First-principles data

B1WC gives rhombohedral GeBiSe3 (space group #148) a calculated direct gap E_g,dir of 1.046 eV.
mTASK gives monoclinic AlLuCl6 (space group #5) a calculated direct gap E_g,dir of 7.214 eV.